DFT results

crystal; symmetry; system; theory; remark; result
YSc2Al6; P6/mmm; -; r2SCAN; -; average volume per atom 19.2 Å³/atom
Ag4Cu3Al; R3m; (11-20) face, 7.0 Å thick; SG4; -; N(E) within ~0.2 eV of EF 0.285 states/eV per atom
ordered Ba2IrAl0.75Ga0.25; R3m; -; HSE06; -; average volume per atom 37.5 Å³/atom
ScAu2Zn; Fm-3m; (110) face, 6.9 Å thick; HSE06; doubtful: it includes the strain energy of another functional's geometry; surface energy 1.09 J/m²